clean Si(111)-2×2 with adatoms, band of the rock of SiH3 bonded to Si (2 modes per cell) at the reacting site after the step SiH4(g) → SiH3* + H* (at an adatom and the nearest rest atom (bare Si and bare Si)), cell covering 1.5 square nanometres | rev-vdW-DF2 (remark: the product may have lower forms) | intensity-weighted average harmonic wavenumber 501 cm^-1
(101)-oriented alpha-cristobalite SiO2 with 4.9 Q3 Si-OH surface sites per nm², band of the Si-O stretch of OH bonded to Hf and Si (mixed with the motion of the slab's own bonds; one mode per cell) at the reacting site after the step O-HfCl3* + H2S → O-HfCl2(SH)* + HCl (earlier: HfCl4 binds at O-H and loses Cl as HCl), cell covering 1.6 square nanometres | GGA-PBEsol (remark: such values missed their lab check in r2SCAN+rVV10; the product may have lower forms) | harmonic frequency ω 805 cm^-1